Simulation summary

the gas-phase dissociation GeCl3(NEtMe)⁺ → GeCl3⁺ + NEtMe was studied in ωB97M-V//ωB97X-D3(BJ) (remark: not checked against measurements; the ion is at best metastable), where its dissociation energy at 0 K equals 3.17 eV.